| Compound | Symmetry | Case | expt. | Theory | Formation energy per atom [eV/atom] |
|---|---|---|---|---|---|
| TaVO₄ | I4₁md | - | - | r²SCAN+U | -2.96 |
| W₂S₅ | P3 | - | - | r²SCAN+rVV10 | -0.77 |
| Ir₂WO₇ | P2₁ | - | - | r²SCAN+rVV10 | -1.49 |
| LiBe3BO5 | P21 | - | - | r²SCAN | -2.79 |
| YBiCoS₅ | P2₁ | - | - | r²SCAN+rVV10 | -1.01 |
| monoclinic Y2O3 | C2/m | no spin | Y2O3 (C): formation enthalpy -1905.3 kJ/mol (298 K) | r²SCAN | -3.84 |
| LiAg2VO4 | I4/mmm | - | - | r²SCAN | -1.54 |
| Mg₃Au | Pmmn | - | - | r²SCAN | -0.37 |